First-principles data

Formula & Space group & System & Theory & Energy of formation [eV] \\
\hline
HfTa2NbC3 & R3m & neutral Nb-on-Ta antisite (6-fold site), 28-atom cell, from the pure elements & PBE & 0.11 \\